Calculated properties

When Pt₂SSe₃ in P3m1 is calculated with PBE, the density of states within about 0.4 eV of the Fermi level is 0.223 states/eV per atom.
When Sr₃NbRu₂O₉ in Cmmm (under biaxial strain of -2% in the (001) plane) is calculated with revPBE, the density of states within about 0.4 eV of the Fermi level is 0.349 states/eV per atom, the spin polarisation near the Fermi level is -42.98 % and the largest spin moment on one atom is 1.069 μB.